| formula | space group | theory | remark | magnetic moment per atom [μB per atom] |
|---|---|---|---|---|
| 3C-SiC | F-43m | r²SCAN | - | 0.00 |
| Ni2N | P42/mnm | r²SCAN | - | 0.00 |
| tetragonal Se1 Si1 Zr1 | P4/nmm | GGA-PBEsol | - | 0.00 |
| monoclinic Mg2 N8 Si5 | Cc | HSE | - | 0.00 |
| Ac2Se3 | Pnma | r²SCAN | - | 0.00 |
| trigonal Ga4 Pt5 Y2 | P-3m1 | MS2 | - | 0.00 |
| monoclinic Cl12 Co1 Cr3 | P2 | r2SCAN+U+rVV10 | the magnetic order is undecided | 0.56 |
| monoclinic Ag2 Cd1 S1 Se3 Sn1 | Cm | r2SCAN+rVV10 | - | 0.00 |
| rhombohedral In1 Si1 Te3 | R-3 | HSE06+D3 | - | 0.00 |
| tetragonal Ac2 Mg1 N4 Si1 | I-4 | r2SCAN+rVV10 | - | 0.00 |
| cubic Ba2 O6 Pb1 Ti1 | Fm-3m | r2SCAN+rVV10 | - | 0.00 |
| HgCd4Se5 | P3m1 | r2SCAN+rVV10 | - | 0.00 |
| orthorhombic Lu1 Mg4 Rh4 Sc1 | Cmmm | r²SCAN | - | 0.00 |
| tetragonal Al1 F4 Rb1 | P4/mbm | r2SCAN+rVV10 | - | 0.00 |
| MgAl2SiN4 | Pmn21 | r2SCAN+rVV10 | - | 0.00 |
| tetragonal Ba1 O8 | I41/a | r²SCAN | - | 0.67 |
| tetragonal Ni4 O4 Th3 | I4/mmm | r²SCAN | the magnetic order is undecided | 0.06 |
| cubic Ru8 Sc3 Sn2 Ta3 | Pm-3m | r2SCAN+rVV10 | - | 0.00 |
| Sr4YCuFe3O11 | I4mm | r²SCAN | - | 0.00 |
| monoclinic Ge1 O6 Si2 | C2 | r2SCAN+rVV10 | - | 0.00 |
| Hf2Mo2SiO12 | Pbcn | r²SCAN | - | 0.00 |
| orthorhombic Hf1 Hg1 S6 Sc2 | Imma | r²SCAN | - | 0.00 |
| orthorhombic B2 F1 Li6 O6 Rb1 | Pnma | r²SCAN | - | 0.00 |
| orthorhombic O4 Sc1 V2 | Cmmm | r²SCAN | - | 0.00 |